{"compound": "α-AlF3 (11-20)", "system": "ligand transfer F* + HI → I* + HF, which hands I to a top Al atom (originally bonded to 5 F), 1.39 nm² surface cell", "method": "r2SCAN+rVV10", "d_I-Al (new bond, product) [Å]": 2.51}